Simulation summary

Crystal	Space group	Functional	Result
Ti3Mn2Pd	P4/mmm	r²SCAN	ε″ (interband, 3 eV) 25; ε″ (interband, 5 eV) 11
Y2Ni2Te	P-6m2	r²SCAN	ε″ (interband, 0.5 eV) 9.9; ε″ (interband, 0.75 eV) 13; ε″ (interband, 1 eV) 19; ε″ (interband, 1.25 eV) 24; ε″ (interband, 1.5 eV) 19; ε″ (interband, 2 eV) 12
TiIrTe4	P2/m	r²SCAN+rVV10	ε″ (interband, 3 eV) 12; ε″ (interband, 5 eV) 7.0
Zn16Al13	I-43m	r²SCAN	ε″ (interband, 0.5 eV) 308; ε″ (interband, 0.75 eV) 190; ε″ (interband, 1 eV) 111; ε″ (interband, 1.25 eV) 75; ε″ (interband, 1.5 eV) 56; ε″ (interband, 2 eV) 27
La4SiSe2S	P2/m	r²SCAN+rVV10	ε″ (interband, 0.5 eV) 13; ε″ (interband, 0.75 eV) 5.0; ε″ (interband, 1 eV) 2.8; ε″ (interband, 1.25 eV) 3.1; ε″ (interband, 1.5 eV) 5.1; ε″ (interband, 2 eV) 5.9
Sr2Zn4Ga3Si	P-4m2	r²SCAN	ε″ (interband, 0.5 eV) 62; ε″ (interband, 0.75 eV) 36; ε″ (interband, 1 eV) 22; ε″ (interband, 1.25 eV) 17; ε″ (interband, 1.5 eV) 16; ε″ (interband, 2 eV) 13
Ca2IrCu3Sn4	P-4m2	r²SCAN	ε″ (interband, 3 eV) 10; ε″ (interband, 5 eV) 7.2
IrPtZn5	P4/mmm	r²SCAN	ε″ (interband, 0.5 eV) 60; ε″ (interband, 0.75 eV) 39; ε″ (interband, 1 eV) 26; ε″ (interband, 1.25 eV) 20; ε″ (interband, 1.5 eV) 17; ε″ (interband, 2 eV) 18
Hf3PdPt2Zn2Al	Amm2	r²SCAN	ε″ (interband, 0.5 eV) 52; ε″ (interband, 0.75 eV) 38; ε″ (interband, 1 eV) 21; ε″ (interband, 1.25 eV) 16; ε″ (interband, 1.5 eV) 18; ε″ (interband, 2 eV) 26
Sc4CuAu2Ga	R-3m	r²SCAN	ε″ (interband, 0.5 eV) 48; ε″ (interband, 0.75 eV) 13; ε″ (interband, 1 eV) 8.1; ε″ (interband, 1.25 eV) 9.2; ε″ (interband, 1.5 eV) 8.6; ε″ (interband, 2 eV) 9.9
Pd2As	Cmc21	r²SCAN	ε″ (interband, 3 eV) 11; ε″ (interband, 5 eV) 6.7
La2Pd4GaGe3	P-4m2	r²SCAN	ε″ (interband, 0.5 eV) 87; ε″ (interband, 0.75 eV) 49; ε″ (interband, 1 eV) 27; ε″ (interband, 1.25 eV) 19; ε″ (interband, 1.5 eV) 16; ε″ (interband, 2 eV) 12